Formula & Space group & Functional & Result & lab value \\
\hline
Mg2S4Te & Fdd2 & hybrid DFT (HSE06) & calculated direct gap Eg^dir 1.96 eV; calculated energy gap including spin-orbit interaction 1.49 eV; calculated lowest direct bandgap including spin-orbit interaction 1.72 eV & - \\
CeCuSbH & P3m1 & hybrid DFT (HSE06) & calculated direct gap Eg^dir 1.26 eV & - \\
La2SiO5 & C2/c & hybrid DFT (HSE06) & calculated direct gap Eg^dir 5.57 eV; calculated energy gap including spin-orbit interaction 5.57 eV & La2SiO5 (P21/c): optical gap 4.94 eV (undoped, indirect-allowed Tauc plot, diffuse reflectance) \\
Cl5K2LiSr & Cmc2_1 & r2SCAN+rVV10 & calculated direct gap Eg^dir 5.71 eV & - \\
Fe3Cm(BO3)4 & R32 & hybrid DFT (HSE06) & calculated direct gap Eg^dir 3.74 eV; calculated energy gap including spin-orbit interaction 3.55 eV & - \\
YCdInS4 & Imma & hybrid DFT (HSE06) & calculated direct gap Eg^dir 2.14 eV; calculated energy gap including spin-orbit interaction 2.13 eV & - \\
C10H18CdN4O8 & C2/m & hybrid DFT (HSE06) & calculated direct gap Eg^dir 5.54 eV; calculated energy gap including spin-orbit interaction 5.44 eV & - \\
C13H13NOS & Pc & hybrid DFT (HSE06) & calculated direct gap Eg^dir 4.33 eV; calculated energy gap including spin-orbit interaction 4.33 eV & - \\
AgBiMoO5 & C2/c & hybrid DFT (HSE06) & calculated direct gap Eg^dir 1.59 eV; calculated energy gap including spin-orbit interaction 1.39 eV; calculated lowest direct bandgap including spin-orbit interaction 1.44 eV & - \\
CsO8PdS2 & P-1 & hybrid DFT (HSE06) & calculated direct gap Eg^dir 1.28 eV & - \\
Al8FeMg3O36Si10 & C2 & hybrid DFT (HSE06) & calculated direct gap Eg^dir 4.23 eV & - \\
magnesium imide & P6/m & hybrid DFT (HSE06) & calculated direct gap Eg^dir 3.54 eV; calculated energy gap including spin-orbit interaction 3.51 eV & - \\